According to DFT-r2SCAN, the (001) face of MgIn2 [C2/c, No. 15] (6.9 Å thick) (remark: doubtful) has a N(E) within ~0.2 eV of EF of 0.625 states/eV per atom.

At the DFT-PBEsol level, the (100) face of ScZrTiAl [P4/nmm, No. 129] (4.2 Å thick) shows a N(E) within ~0.2 eV of EF of 1.494 states/eV per atom.